Calculated properties

## polar Pca2₁ phase of HfO$_2$ with 12.5 cat.% In and 12.5 cat.% Nb, cell and ions relaxed to zero stress, single Hf$_{24}$In$_4$Nb$_4$O$_{64}$ SQS cell, single-domain state, 1 along the long axis, 3 along P measured from the fluorite phase
HSE06 results
remark: not checked against measurements
piezoelectric tensor component e$_{33}$: -1.71 C/m²
piezoelectric tensor component e$_{31}$: -3.25 C/m²
piezoelectric tensor component e$_{32}$: -1.83 C/m²
piezoelectric tensor component e$_{15}$: -0.55 C/m²
piezoelectric tensor component e$_{24}$: 0.53 C/m²

## AlN(0001) with every outermost Al atom capped, 75% by NH$_2$ and 25% by NH$_3$, reaction AcOH → C2H3O2* + H* (AcOH = acetic acid), surface cell area 1.00 nm²
r2SCAN+rVV10 results
remark: the polar slab has an unscreened field
d$_{TS}$(H–N) of the bond formed in the reaction: 1.44 angstrom
O–H separation at the saddle point for the bond that breaks: 1.11 angstrom
lower bound on the imaginary frequency of the transition state: 108 1/cm
zero-point correction to the activation energy measured from the separated reactants: -0.02 eV

## a Ge dangling bond (backed by three Ge) near the interface of SiO2 on Ge(001), 1.1 Å into the Ge from interface 2, total charge 0, reaction: Ge• + H2 → Ge-H + H
RPBE results
remark: one path at one site in one model; the end was held apart, and is no minimum; a doubtful saddle; no saddle lies above both ends; not checked against measurements
energy of the transition state relative to the final state: 0.00 eV

## HCl on α-quartz SiO$_2$(0001) with 9.7 geminal silanols per nm², 0.70 intact molecules per nm²
RPA@PBEsol//r2SCAN+rVV10 results
remark: not checked against measurements
adsorption energy, defined as E(adsorbate/surface) − E(surface) − E(free adsorbate): -0.11 eV

## subsurface interstitial F under the Si-terminated C54-TiSi2(111) surface, axes a < b < c, the most weakly bound atom of an adsorbed layer of 10.3 F atoms/nm² (7 per cell), with the others left on the surface, most stable site up to 2.15 Å deep
RPBE on rescaled rev-vdW-DF2 geometries results
remark: the same calculation in rev-vdW-DF2 missed its lab check on pure metals; the clean surface is partly reconstructed; the layer reconstructs the surface, and other reconstructions may be lower
energy difference ΔE with respect to F at the surface adsorption site: 4.02 eV

## H-terminated Si(100)-(2×1) (one H per dimer atom), band of the Si-H stretch of SiH bonded to three Si (2 modes per cell) at the reacting site after the step Si-H* + RuCp2 → Si-Ru(C5H5)* + CpH, 1.2 nm² surface cell
r2SCAN+rVV10 results
remark: the product may have lower forms
mean length of the bonds involved in the stretch: 1.496 angstrom
Cartesian interatomic force constant along the bond: 15.7 eV/Å²

## hydroxylated m-ZrO$_2$(-111) with 4.5 bridging OH/nm², reaction MoO2Cl2 → MoO2Cl* + Cl*, surface cell area 1.33 nm²
ωB97M-V//r2SCAN+rVV10 results
remark: r2SCAN+rVV10 missed its lab check on barriers; includes a rearrangement of the surface; other bonds change too
E$_{TS}$ − E$_{IS}$, with the adsorbed state as initial state (IS): 0.59 eV

## gas-phase reaction Al(CH3CH(CH2)CH3)2(Me-amd) → AlH(CH3CH(CH2)CH3)(Me-amd) + CH3C(CH2)CH3, Me-amd: N,N'-dimethylacetamidinate
ωB97M(2)//PBE0-D3(BJ) results
remark: not checked against measurements
reaction enthalpy Δ$_r$H at T = 298 K: 104.6 kJ mol⁻¹

## gas-phase reaction AlH2(OEt) → AlH3 + MeCHO
r2SCAN-D4//PBE0-D3(BJ) results
remark: not checked against measurements
reaction enthalpy ΔH$_r$ at T = 298 K: 203.7 kJ mol⁻¹

## adsorbate-free CoSi$_2$(111) slab with a Si–Co–Si surface trilayer, etch step HBr(g) → Br (on 1 Co and 1 Si) + H (on 1 Co and 1 Si) (HBr breaking its H-Br bond), 1.10 nm² supercell
r2SCAN+rVV10 results
remark: not checked against measurements
adsorption energy before reaction (negative if bound): -0.23 eV
reaction energy with the separated reactants as the zero of energy: -1.96 eV

## OH⁺ + Lu + 2e⁻ fragmentation channel of gas-phase Lu(OH) under electron ionization
ωB97M-V//ωB97X-D3(BJ) results
remark: not checked against measurements; an atom's spin-orbit lowering may be too small
thermodynamic threshold energy at 0 K: 18.98 eV

## gaseous Nb(vinyl)Cl4⁻, doublet, anion of: tetrachloro(vinyl)niobium
ωB97X-D3(BJ) results
distance from central Nb to ligand C: 2.119 angstrom
shortest Nb–Cl bond length (central atom to ligand): 2.332 angstrom
longest center-to-ligand Nb–Cl distance: 2.415 angstrom
minimum bond angle θ(C–Nb–Cl): 87 °
largest carbon–niobium–chlorine bond angle: 115 °
smallest ∠(Cl–Nb–Cl): 90 °

## tetragonal HfO$_2$ (P42/nmc) whose cation sites are 6.25% Y and 3.12% Si and whose O sites are 1.56% vacant for charge compensation, fully relaxed Hf$_{29}$Y$_2$SiO$_{63}$ supercell, one special quasi-random structure
LDA results
remark: the same calculation in r2SCAN+rVV10 missed its lab check
energy difference from the polar Pca2_1 phase, E − E(Pca2_1): -9.6 meV per formula unit

## single O atom inserted into amorphous Ta$_{36}$Si$_{14}$N$_{50}$, in one cell, at the most stable site, with nearby atoms Ta 2.10, Ta 2.12, Ta 2.13, N 2.36, Ta 2.42 Å away
r2SCAN results
remark: a learned potential made the glass
Bader charge on O: -1.25 e
estimated oxygen partial volume v_O: 0.0 Å^3
max. displacement u$_{max}$ of the host atoms (reached by N): 1.11 angstrom

## substitutional Sn at a site 3.9 Å below the Pd(100) surface
rev-vdW-DF2 results
remark: this method missed its lab check on pure metals
ΔE$_{sub}$ for host + α-Sn(s) → Sn-substituted host + Pd(s): -2.24 eV

## SrTiO$_3$–CaZrO$_3$ perovskite superlattice with (001) orientation, 1/1 periodicity in cation planes, stress-free cell of Pc symmetry
r2SCAN+rVV10 results
remark: not checked against measurements
mean distance between zirconium and its coordinating neighbours: 2.080 angstrom
d$_{min}$ of Zr bonds: 2.047 angstrom
effective coordination number (ECoN) of Zr: 6
maximum zirconium offset with respect to its site in the ideal structure: 0.06 angstrom
maximum oxygen offset with respect to its site in the ideal structure: 0.64 angstrom

## rhombohedral Pb$_2$ZrTiO$_6$ (R3m), vanadium-on-Zr substitution
r2SCAN results
distance between V and its nearest neighbor O in the +1 charge state: 1.73 angstrom
displacement of V from the lattice site in charge state +1: 0.07 angstrom
distance between V and its nearest neighbor O in the 0 charge state: 1.71 angstrom
displacement of V from the lattice site in charge state 0: 0.13 angstrom
distance between V and its nearest neighbor O in the -1 charge state: 1.91 angstrom
displacement of V from the lattice site in charge state -1: 0.08 angstrom

## scission of surface-bound (CH$_3$)$_3$CNH$_2$ into surface-bound CH$_3$C(CH$_3$)CH$_3$ and NH$_2$ on the N/Ti termination of TiN(100)
harmonic transition-state theory on r2SCAN+rVV10//rev-vdW-DF2 results
remark: the same calculation in rev-vdW-DF2 missed its lab check on barriers
log10(k$_1$/s⁻¹), forward step, T = 200 °C: -1.3
log10(k$_1$/s⁻¹), forward step, T = 300 °C: 1.5
log10(k$_1$/s⁻¹), forward step, T = 400 °C: 3.5
log10 of the reverse rate constant in s⁻¹ at 300 °C, per site at unit coverages: 1.2
log10 of the reaction probability per incident gas molecule at 300 °C: -5.7

## monoclinic InGaZnO$_4$ (P2/m), Li$_{Zn}$–V$_{In}$ pair, ordered cation arrangement, at the In site with 6 O nearest neighbours, mean distance 2.19 Å, net magnetization 3 μB in charge state +1 and 2 μB in charge state 0
DD-r2SCAN results
remark: the same atoms are lower as another defect
ΔQ (+1/0): 3.23 amu^½ Å
max. atomic displacement, +1/0: 0.20 angstrom

## OH-terminated α-Al$_2$O$_3$(0001) with a bridging OH density of 15.3 nm⁻², ordered monolayer of the silanetriol C11H26O3Si (O-H* + R-Si(OH)3 → O-Si(OH)2R* + H2O, R = undecyl), 3.41 molecules/nm², 2 per cell
rev-vdW-DF2 results
remark: not checked against measurements; the silanes aren't cross-linked
energy change per molecule on reaction of the gas with the uncoated surface (negative if energy is released): -1.24 eV
energy change per unit area on reaction of the gas with the uncoated surface (negative if energy is released): -4.2 eV/nm²

## amorphous indium-gallium oxide (3:1 In:Ga), In atom (neighbours O at 2.05, 2.14, 2.15, 2.19 and 2.19 Å; nearest metal Ga at 3.11 Å), quenched sample no. 3, free of defects
LAK ΔSCF on r2SCAN geometries results
remark: not checked against measurements; a learned potential made the glass
XPS chemical shift ΔE$_b$ of the In 3d level relative to its mean in the defect-free film: 0.36 eV

## orthorhombic NiSi (Pnma), substrate-free layer, 0.77 nm thick, parallel to the (100) plane, 12 atomic layers thick, Si surface and Ni subsurface layers on each side, 0.87 Å apart before relaxation
r2SCAN results
optimized spacing between layers 1 and 2, counted from the top surface: 0.770 angstrom
optimized spacing between layers 2 and 3, counted from the top surface: 0.104 angstrom
optimized spacing between layers 3 and 4, counted from the top surface: 0.767 angstrom

## cubic Ag (Fm-3m), aluminum replacing silver at the intrinsic stacking fault on the (111) plane
RPBE on rescaled r2SCAN geometries (VASP) results
remark: not checked against measurements
segregation energy at the site closest to the fault plane (negative = bound): -0.009 eV

## gas-phase ion-pair formation e⁻ + GaBr3(py) → GaBr2(py)⁺ + Br⁻ + e⁻, py: pyridine
B2GP-PLYP-D3(BJ)//ωB97X-D3(BJ) results
remark: not checked against measurements
thermodynamic threshold energy at 0 K: 6.54 eV

## transition state of the gas-phase abstraction reaction between ZrCl$_4$ and SiH$_3$ to give ZrCl$_3$ and SiH$_3$Cl, doublet PES
ωB97X-D3(BJ) results
breaking Zr–Cl bond length: 2.50 angstrom
Mayer bond index of the breaking Zr···Cl bond: 0.61
d(Si–Cl) of the forming bond: 2.36 angstrom
Mayer bond order of the incipient Si···Cl bond: 0.60

## 4H-SiC(0001) that is otherwise covered with H, reaction SiH2Cl2(g) → SiH2Cl* + Cl* (dissociative adsorption) at two neighbouring top atoms (bare Si and bare Si), 0.98 nm² supercell
transition-state theory on rev-vdW-DF2//r2SCAN+rVV10 results
remark: r2SCAN+rVV10 missed its lab check on barriers; a spin crossing wasn't calculated; its electronic state is in doubt
lg(r/s⁻¹) per free surface site, gas → TS, 1 Torr, 1100 °C: 3.3
lg(r/s⁻¹) per free surface site, gas → TS, 1 Torr, 1350 °C: 3.2
lg(r/s⁻¹) per free surface site, gas → TS, 1 Torr, 1600 °C: 3.2

## β-ZrF$_4$(-111) surface, reaction Zr* + 4 F* → Zr vacancy + ZrF4(g) at a top Zr atom (originally bonded to 6 F), 1.80 nm² supercell
rev-vdW-DF2//r2SCAN+rVV10 results
remark: not checked against measurements
energy required for desorption of the etch product: 2.02 eV

## Lu-substituted wurtzite Al$_{0.67}$Sc$_{0.33}$N (8.33% cation-site substitution), fully relaxed Al$_{28}$Sc$_{16}$Lu$_4$N$_{48}$ supercell, one special quasi-random structure
r2SCAN results
remark: the same calculation in r2SCAN+rVV10 missed its lab check
k$_t$^2: 21.7 %

## a free-standing (-111) film of 2 cation layers cut from monoclinic (P21/c) Hf0.5Zr0.5O2, Hf and Zr in alternate planes, with 4 × (O replaced by 2 F) on each face per 44 Å² cell
r2SCAN+rVV10 results
remark: not checked against measurements; it may have no barrier to the lower form; only metastable
bulk-referenced out-of-plane strain between cation planes 1 and 2 (labeled from the higher-vacuum-level side): 6.7 %

## gaseous Ca(allyl)2, name: bis(allyl)calcium
ωB97M-V//ωB97X-D3(BJ) results
weight of C-centered 2p orbitals in the vertical-ionization hole orbital: 93 %
proportion of the orbital losing an electron on vertical ionization that is not described by the free atoms' occupied shells: 6 %
√⟨r²⟩ of the orbital emptied upon vertical ionization: 1.8 angstrom

## isolated neutral Sc–Tc diatomic system, lowest-energy state found, ratio of the interatomic potential to the unscreened nuclear repulsion
scalar-relativistic r2SCAN results
remark: not checked against measurements; r2SCAN's free Tc atom has a configuration that isn't the lowest in CCSD(T)
screening function χ at an internuclear separation of 0.9 Å: 0.0121
screening function χ at an internuclear separation of 1 Å: 0.00793
screening function χ at an internuclear separation of 1.1 Å: 0.00518
screening function χ at an internuclear separation of 1.2 Å: 0.00328
screening function χ at an internuclear separation of 1.3 Å: 0.00195
screening function χ at an internuclear separation of 1.4 Å: 0.00104

## Al/Cu-terminated C2/m CuAl(100) with a flat, clean surface, primitive surface cell, cell with β = 125°
r2SCAN results
top interlayer relaxation Δd$_{12}$ (negative = contraction): -13.2 %